DFT results

When YCrSeO6 (P-31c) (at 300 K) is calculated with r²SCAN+U, the phonon thermal conductivity in the a direction inside one 100 nm grain is 9.2 W m⁻¹ K⁻¹, the intragranular κ_lat along the b axis (grain size 100 nm) is 9.2 W m⁻¹ K⁻¹ and the c-axis κph within one 100 nm crystallite is 6.7 W m⁻¹ K⁻¹. We ran DFT (r2SCAN) on Ca2VO4Cl (Pbcm) (at 300 K) and found that its phonon thermal conductivity in the a direction inside one 100 nm grain is 1.5 W m⁻¹ K⁻¹, its intragranular κ_lat along the b axis (grain size 100 nm) is 2.5 W m⁻¹ K⁻¹ and its c-axis κph within one 100 nm crystallite is 1.7 W m⁻¹ K⁻¹. We ran DFT (r2SCAN) on GaO (P41212) (at 600 K) and found that its phonon thermal conductivity in the a direction inside one 100 nm grain is 2.5 W m⁻¹ K⁻¹, its intragranular κ_lat along the b axis (grain size 100 nm) is 2.5 W m⁻¹ K⁻¹ and its c-axis κph within one 100 nm crystallite is 3.7 W m⁻¹ K⁻¹. When Cu2FeSiS4 (I-42m, no. 121) (at 300 K) is calculated with DFT (r2SCAN), the phonon thermal conductivity in the a direction inside one 100 nm grain is 3.5 W m⁻¹ K⁻¹, the intragranular κ_lat along the b axis (grain size 100 nm) is 3.5 W m⁻¹ K⁻¹ and the c-axis κph within one 100 nm crystallite is 2.9 W m⁻¹ K⁻¹. We ran DFT (r2SCAN) on Sc2S3 (Pnma) (at 600 K) and found that its phonon thermal conductivity in the a direction inside one 100 nm grain is 1.6 W m⁻¹ K⁻¹, its intragranular κ_lat along the b axis (grain size 100 nm) is 1.2 W m⁻¹ K⁻¹ and its c-axis κph within one 100 nm crystallite is 1.2 W m⁻¹ K⁻¹. When InAl(BO3)2 (R-3) (at 300 K) is calculated with DFT (r2SCAN), the phonon thermal conductivity in the a direction inside one 100 nm grain is 12 W m⁻¹ K⁻¹, the intragranular κ_lat along the b axis (grain size 100 nm) is 12 W m⁻¹ K⁻¹ and the c-axis κph within one 100 nm crystallite is 7.8 W m⁻¹ K⁻¹. When YMgGaS4 (Imma) (at 600 K) is calculated with DFT (r2SCAN), the phonon thermal conductivity in the a direction inside one 100 nm grain is 2.1 W m⁻¹ K⁻¹, the intragranular κ_lat along the b axis (grain size 100 nm) is 2.1 W m⁻¹ K⁻¹ and the c-axis κph within one 100 nm crystallite is 1.8 W m⁻¹ K⁻¹. We ran DFT (r2SCAN) on Ba3Ho2Cu2PtO10 (C2/m) (at 600 K) and found that its phonon thermal conductivity in the a direction inside one 100 nm grain is 1.7 W m⁻¹ K⁻¹, its intragranular κ_lat along the b axis (grain size 100 nm) is 1.9 W m⁻¹ K⁻¹ and its c-axis κph within one 100 nm crystallite is 1.7 W m⁻¹ K⁻¹. We ran DFT (r2SCAN) on BeGaAlSe4 (I-4, no. 82) (at 300 K) and found that its phonon thermal conductivity in the a direction inside one 100 nm grain is 6.0 W m⁻¹ K⁻¹, its intragranular κ_lat along the b axis (grain size 100 nm) is 6.0 W m⁻¹ K⁻¹ and its c-axis κph within one 100 nm crystallite is 5.9 W m⁻¹ K⁻¹. We ran r²SCAN+U on Ba2CoSi2O7 (C2/c) (at 300 K) and found that its phonon thermal conductivity in the a direction inside one 100 nm grain is 2.5 W m⁻¹ K⁻¹, its intragranular κ_lat along the b axis (grain size 100 nm) is 1.6 W m⁻¹ K⁻¹ and its c-axis κph within one 100 nm crystallite is 2.5 W m⁻¹ K⁻¹. We ran DFT (r2SCAN) on FeSeS (Pmn2_1, no. 31) (at 300 K) and found that its phonon thermal conductivity in the a direction inside one 100 nm grain is 20 W m⁻¹ K⁻¹, its intragranular κ_lat along the b axis (grain size 100 nm) is 13 W m⁻¹ K⁻¹ and its c-axis κph within one 100 nm crystallite is 14 W m⁻¹ K⁻¹. We ran DFT (r2SCAN) on Zr2Pd2GaSb (I-42d) (at 300 K) and found that its phonon thermal conductivity in the a direction inside one 100 nm grain is 6.7 W m⁻¹ K⁻¹, its intragranular κ_lat along the b axis (grain size 100 nm) is 6.7 W m⁻¹ K⁻¹ and its c-axis κph within one 100 nm crystallite is 6.2 W m⁻¹ K⁻¹. When La2FeGaO6 (P2_1/c, no. 14) (at 300 K) is calculated with r²SCAN+U, the phonon thermal conductivity in the a direction inside one 100 nm grain is 3.4 W m⁻¹ K⁻¹, the intragranular κ_lat along the b axis (grain size 100 nm) is 3.1 W m⁻¹ K⁻¹ and the c-axis κph within one 100 nm crystallite is 3.1 W m⁻¹ K⁻¹. We ran DFT (r2SCAN) on YBi2O4Br (P4/mmm, no. 123) (at 600 K) and found that its phonon thermal conductivity in the a direction inside one 100 nm grain is 4.0 W m⁻¹ K⁻¹, its intragranular κ_lat along the b axis (grain size 100 nm) is 4.0 W m⁻¹ K⁻¹ and its c-axis κph within one 100 nm crystallite is 0.63 W m⁻¹ K⁻¹. We ran DFT (r2SCAN) on Sr4ZrN4 (P-1, no. 2) (at 600 K) and found that its phonon thermal conductivity in the a direction inside one 100 nm grain is 1.4 W m⁻¹ K⁻¹, its intragranular κ_lat along the b axis (grain size 100 nm) is 1.4 W m⁻¹ K⁻¹ and its c-axis κph within one 100 nm crystallite is 1.4 W m⁻¹ K⁻¹. We ran DFT (r2SCAN) on Y2MoO6 (C2/c, no. 15) (at 600 K) and found that its phonon thermal conductivity in the a direction inside one 100 nm grain is 1.7 W m⁻¹ K⁻¹, its intragranular κ_lat along the b axis (grain size 100 nm) is 1.6 W m⁻¹ K⁻¹ and its c-axis κph within one 100 nm crystallite is 2.0 W m⁻¹ K⁻¹. We ran DFT (r2SCAN) on Sr2RhF7 (P2_1/c, no. 14) (at 300 K) and found that its phonon thermal conductivity in the a direction inside one 100 nm grain is 1.1 W m⁻¹ K⁻¹, its intragranular κ_lat along the b axis (grain size 100 nm) is 1.1 W m⁻¹ K⁻¹ and its c-axis κph within one 100 nm crystallite is 1.1 W m⁻¹ K⁻¹. We ran r²SCAN+U on ZnMnP2O7 (P2_1/c, no. 14) (at 300 K) and found that its phonon thermal conductivity in the a direction inside one 100 nm grain is 2.5 W m⁻¹ K⁻¹, its intragranular κ_lat along the b axis (grain size 100 nm) is 2.3 W m⁻¹ K⁻¹ and its c-axis κph within one 100 nm crystallite is 2.3 W m⁻¹ K⁻¹. When Er3O2F5 (Pnma, no. 62) (at 600 K) is calculated with DFT (r2SCAN), the phonon thermal conductivity in the a direction inside one 100 nm grain is 1.6 W m⁻¹ K⁻¹, the intragranular κ_lat along the b axis (grain size 100 nm) is 1.2 W m⁻¹ K⁻¹ and the c-axis κph within one 100 nm crystallite is 1.3 W m⁻¹ K⁻¹. We ran DFT (r2SCAN) on LaSbO4 (P2_1/c, no. 14) (at 600 K) and found that its phonon thermal conductivity in the a direction inside one 100 nm grain is 1.5 W m⁻¹ K⁻¹, its intragranular κ_lat along the b axis (grain size 100 nm) is 1.5 W m⁻¹ K⁻¹ and its c-axis κph within one 100 nm crystallite is 1.2 W m⁻¹ K⁻¹. When CaF2 (P42/mnm) (at 300 K) is calculated with DFT (r2SCAN), the phonon thermal conductivity in the a direction inside one 100 nm grain is 5.2 W m⁻¹ K⁻¹, the intragranular κ_lat along the b axis (grain size 100 nm) is 5.2 W m⁻¹ K⁻¹ and the c-axis κph within one 100 nm crystallite is 8.3 W m⁻¹ K⁻¹. When BaSr4Te5 (I4/mmm) (at 600 K) is calculated with r²SCAN+rVV10, the phonon thermal conductivity in the a direction inside one 100 nm grain is 2.9 W m⁻¹ K⁻¹, the intragranular κ_lat along the b axis (grain size 100 nm) is 2.9 W m⁻¹ K⁻¹ and the c-axis κph within one 100 nm crystallite is 1.7 W m⁻¹ K⁻¹. When RbScO2 (R-3m, no. 166) (at 300 K) is calculated with DFT (r2SCAN), the phonon thermal conductivity in the a direction inside one 100 nm grain is 7.5 W m⁻¹ K⁻¹, the intragranular κ_lat along the b axis (grain size 100 nm) is 7.5 W m⁻¹ K⁻¹ and the c-axis κph within one 100 nm crystallite is 3.4 W m⁻¹ K⁻¹. When Ca2V3O8 (C2/m) (at 300 K) is calculated with r²SCAN+U, the phonon thermal conductivity in the a direction inside one 100 nm grain is 3.6 W m⁻¹ K⁻¹, the intragranular κ_lat along the b axis (grain size 100 nm) is 4.2 W m⁻¹ K⁻¹ and the c-axis κph within one 100 nm crystallite is 4.6 W m⁻¹ K⁻¹.